Crystal & Symmetry & Case & Method & Remark & top zone-centre optical mode [cm-1] \\
\hline
1T-TiSe₂ & - & at 4.5 GPa & PBE+D3(BJ) & without LO-TO splitting & 339 \\
GaC & P6₃/mmc & on the lattice of NbC & PET-OMAD-S (machine-learned potential) & without LO-TO splitting & 550 \\